[r2SCAN] α-MgSO4: rms vibrational amplitude of magnesium along a single axis at T = 0 K = 0.053 Å, rms vibrational amplitude of sulfur along a single axis at T = 0 K = 0.039 Å, rms vibrational amplitude of oxygen along a single axis at T = 0 K = 0.057 Å
[r²SCAN+rVV10] rhombohedral ZnIn4P4S in R3m: rms vibrational amplitude of zinc along a single axis at T = 0 K = 0.052 Å, rms vibrational amplitude of indium along a single axis at T = 0 K = 0.041 Å, rms vibrational amplitude of phosphorus along a single axis at T = 0 K = 0.049 Å, rms vibrational amplitude of sulfur along a single axis at T = 0 K = 0.053 Å
[r²SCAN+U] Mg2NiO3 in Immm: rms vibrational amplitude of magnesium along a single axis at T = 0 K = 0.047 Å, rms vibrational amplitude of nickel along a single axis at T = 0 K = 0.037 Å, rms vibrational amplitude of oxygen along a single axis at T = 0 K = 0.051 Å
[r2SCAN] trigonal CdZnSeS in P3m1: rms vibrational amplitude of cadmium along a single axis at T = 0 K = 0.047 Å, rms vibrational amplitude of zinc along a single axis at T = 0 K = 0.050 Å, rms vibrational amplitude of selenium along a single axis at T = 0 K = 0.045 Å, rms vibrational amplitude of sulfur along a single axis at T = 0 K = 0.052 Å
[r²SCAN+rVV10] CaSeO4·2H2O in C2/c: rms vibrational amplitude of calcium along a single axis at T = 0 K = 0.051 Å, rms vibrational amplitude of hydrogen along a single axis at T = 0 K = 0.146 Å, rms vibrational amplitude of selenium along a single axis at T = 0 K = 0.039 Å, rms vibrational amplitude of oxygen along a single axis at T = 0 K = 0.071 Å
[r2SCAN] rhombohedral CsIO3 in R3m: rms vibrational amplitude of cesium along a single axis at T = 0 K = 0.047 Å, rms vibrational amplitude of iodine along a single axis at T = 0 K = 0.039 Å, rms vibrational amplitude of oxygen along a single axis at T = 0 K = 0.074 Å
[r2SCAN] rhombohedral lithium strontium manganese nitride Li3SrMnN3 in R-3: rms vibrational amplitude of lithium along a single axis at T = 0 K = 0.080 Å, rms vibrational amplitude of strontium along a single axis at T = 0 K = 0.040 Å, rms vibrational amplitude of manganese along a single axis at T = 0 K = 0.037 Å, rms vibrational amplitude of nitrogen along a single axis at T = 0 K = 0.058 Å
[r²SCAN+U] NaCrSi2O6 in C2/c: rms vibrational amplitude of sodium along a single axis at T = 0 K = 0.063 Å, rms vibrational amplitude of chromium along a single axis at T = 0 K = 0.035 Å, rms vibrational amplitude of silicon along a single axis at T = 0 K = 0.039 Å, rms vibrational amplitude of oxygen along a single axis at T = 0 K = 0.054 Å
[r2SCAN] monoclinic Ba(SCN)Cl in P21/m: rms vibrational amplitude of barium along a single axis at T = 0 K = 0.043 Å, rms vibrational amplitude of carbon along a single axis at T = 0 K = 0.068 Å, rms vibrational amplitude of nitrogen along a single axis at T = 0 K = 0.077 Å, rms vibrational amplitude of sulfur along a single axis at T = 0 K = 0.065 Å, rms vibrational amplitude of chlorine along a single axis at T = 0 K = 0.062 Å
[r²SCAN+rVV10] Cs2Pb2O3 in I213: rms vibrational amplitude of cesium along a single axis at T = 0 K = 0.045 Å, rms vibrational amplitude of lead along a single axis at T = 0 K = 0.036 Å, rms vibrational amplitude of oxygen along a single axis at T = 0 K = 0.074 Å
[r2SCAN] RbSmP4O12 in C2/c: rms vibrational amplitude of rubidium along a single axis at T = 0 K = 0.057 Å, rms vibrational amplitude of samarium along a single axis at T = 0 K = 0.032 Å, rms vibrational amplitude of phosphorus along a single axis at T = 0 K = 0.042 Å, rms vibrational amplitude of oxygen along a single axis at T = 0 K = 0.061 Å
[r2SCAN] PdSe2 in Pa-3: rms vibrational amplitude of palladium along a single axis at T = 0 K = 0.041 Å, rms vibrational amplitude of selenium along a single axis at T = 0 K = 0.043 Å